DFT results

## BaC₂W [Pnma]
r2SCAN+rVV10 results
V/N: 16 Å^3/atom

## TiRe [Pm-3m], (211) surface
DFT (r2SCAN) results
surface energy γ: 3.1 J m⁻²

## MgIn2Ga [R3m]
DFT (r2SCAN) results
formation enthalpy: -0.1 eV atom⁻¹

## Ta2Cr4SiC4P [Pmma], double counting: fixed, bands: r2scan, kelvin: 600
r2SCAN+DMFT at 600 K with a fixed double counting, paramagnetic results
DMFT spectral gap in the paramagnetic state: 0.0 eV
largest PM-state long-lived site magnetic moment along one axis calculated with DMFT: 0.92 μB
maximum DMFT instantaneous local moment √⟨m_z²⟩: 2.13 μB

## O₁₈S₆ [R3̄]
r2SCAN+D4 results
lattice energy: 124.4 kJ/mol

## KNiO₂ [P1̄]
DFT (r2SCAN) results
V/N: 15 Å^3/atom

## As₂In₄Se₃ [Cc]
r2SCAN+rVV10 results
total magnetic moment per atom: 0.0 μB/atom

## Nb₂O₄Ti [P1̄]
r2SCAN+U results
largest site-resolved magnetic moment: 0.56 μB
μ0M: 0.07 T

## AuOSc [P1̄]
r2SCAN+rVV10 results
total magnetic moment per atom: 0.0 μB/atom

## GaSb₃SnZn [Cc]
r2SCAN+rVV10 results
total magnetic moment per atom: 0.0 μB/atom

## AlFe₂O₆V [Pna2₁]
r2SCAN+U results
largest site-resolved magnetic moment: 3.88 μB
μ0M: 0.00 T
energy of the lowest non-ferromagnetic order relative to the ferromagnetic state: -153 meV per magnetic atom

## Sc6Mn3Ni7Ga2 [C2/m]
DFT (r2SCAN) results
remark: the magnetic order is undecided
total magnetic moment per atom: 0.0 μB/atom

## Ag₂Mo₃Si₅ [P4/nmm]
DFT (r2SCAN) results
total magnetic moment per atom: 0.0 μB/atom

## Mg₂O₈V₃ [P6₃mc]
r2SCAN+U results
spin-spiral energy gain over the lowest collinear state: 0.0 meV per magnetic atom
canting angle from collinear alignment of the spin spiral's closest spins that rotate relative to each other: 0.00 deg
spin-spiral rotation angle per unit length: 0 ° per nm

## Pd₁₅Sn₄Y [P4/mmm], (001) surface
DFT (r2SCAN) results
surface energy γ: 1.5 J m⁻²

## Fe₄In₂O₉ [R3̄c]
r2SCAN+U results
V/N: 11 Å^3/atom

## Cu₆NiSn [P4/nmm]
DFT (r2SCAN) results
formation enthalpy: 0.0 eV atom⁻¹

## N₅U₃ [C2/c]
DFT (r2SCAN) results
total magnetic moment per atom: 0.4 μB/atom

## Al₅CoFe₄ [P4/m], (100) surface
DFT (r2SCAN) results
surface energy γ: 2.4 J m⁻²

## PuCmFe₄ [R3̄m]
the RPA on the volume (on r2SCAN's orbitals) results
RPA atomic volume: 16.07 Å^3/atom

## C₂N₂RuS₂ [C2/m]
r2SCAN+rVV10 results
formation enthalpy: 0.1 eV atom⁻¹

## CuNbRaS₄ [I4̄]
DFT (r2SCAN) results
total magnetic moment per atom: 0.0 μB/atom

## AgCrO₄V [P1̄]
r2SCAN+U results
largest site-resolved magnetic moment: 2.42 μB
μ0M: 0.00 T
Fermi-level spin polarization magnitude: 0.00 %
energy of the lowest non-ferromagnetic order relative to the ferromagnetic state: -32 meV per magnetic atom

## F₈GeIr [C2/c]
r2SCAN+rVV10 results
calculated band gap: 0.8 eV